{"compound": "WNbC2", "space_group": "P-6m2", "system": "P on the C site (next to 3 Nb and 3 W), 1 in 16", "method": "TPSS", "density of states within about 0.4 eV of the Fermi level [states/eV per atom]": 0.367}
{"compound": "WC-type niobium(III) nitride", "system": "neutral Nb vacancy, under -0.8% of biaxial strain in the (0001) plane, 36-atom cell", "method": "DFT-PBE", "density of states within about 0.4 eV of the Fermi level [states/eV per atom]": 0.214}
{"compound": "HfNb3Al2C2", "space_group": "P3m1", "system": "Ga substituting for Al (next to 6 Al, 3 Hf and 3 Nb), 25% Ga", "method": "BLYP", "density of states within about 0.4 eV of the Fermi level [states/eV per atom]": 0.369}
{"compound": "MoHfC", "space_group": "P31m", "method": "DFT-PBEsol", "density of states within about 0.4 eV of the Fermi level [states/eV per atom]": 0.521}
{"compound": "Rh6MgP4", "space_group": "P-6m2", "system": "As on the P site (9-fold site), 1 in 12", "method": "DFT-PBEsol", "density of states within about 0.4 eV of the Fermi level [states/eV per atom]": 0.444}
{"compound": "tantalum digermanide (TaGe2)", "space_group": "P3212", "system": "neutral interstitial C atom, 27-atom cell", "method": "rev-vdW-DF2", "density of states within about 0.4 eV of the Fermi level [states/eV per atom]": 0.321}
{"compound": "NiCuAl2", "space_group": "Cm", "system": "Fe substituting for Cu, 16.7% Fe", "method": "DFT (r2SCAN)", "density of states within about 0.4 eV of the Fermi level [states/eV per atom]": 0.290, "spin polarisation near the Fermi level [%]": -10.80, "net spin moment of the cell [μB]": 1.69, "largest spin moment on one atom [μB]": 1.814}
{"compound": "Al5Mo", "space_group": "P6322", "method": "DFT-PBEsol", "density of states within about 0.4 eV of the Fermi level [states/eV per atom]": 0.200}
{"compound": "indium monobismuthide (InBi)", "space_group": "P4/nmm", "method": "DFT-PBE", "density of states within about 0.4 eV of the Fermi level [states/eV per atom]": 0.358}
{"compound": "alpha-ZrSi", "space_group": "Pnma", "system": "Nb substituting for Zr, under -0.75% of biaxial strain in the (010) plane, 6.25% Nb", "method": "DFT-PBEsol", "density of states within about 0.4 eV of the Fermi level [states/eV per atom]": 0.326}
{"compound": "TaWTiC3", "space_group": "Imm2", "method": "rSCAN", "density of states within about 0.4 eV of the Fermi level [states/eV per atom]": 0.339}
{"compound": "NiCo3Si4", "space_group": "R3", "method": "SCAN", "density of states within about 0.4 eV of the Fermi level [states/eV per atom]": 0.331}
{"compound": "In7Bi", "space_group": "P-6m2", "system": "neutral In vacancy (site 2 of 3), 24-atom cell", "method": "DFT-PBEsol", "density of states within about 0.4 eV of the Fermi level [states/eV per atom]": 0.524}
{"compound": "alpha-SnO", "space_group": "P4/nmm", "method": "DFT (r2SCAN)", "density of states within about 0.4 eV of the Fermi level [states/eV per atom]": 0.033}
{"compound": "hcp rhenium", "space_group": "P63/mmc", "system": "substitutional Fe dopant, 1 in 36", "method": "DFT (r2SCAN)", "density of states within about 0.4 eV of the Fermi level [states/eV per atom]": 0.786}
{"compound": "Al4PN2As", "space_group": "Amm2", "method": "TPSS", "density of states within about 0.4 eV of the Fermi level [states/eV per atom]": 0.119}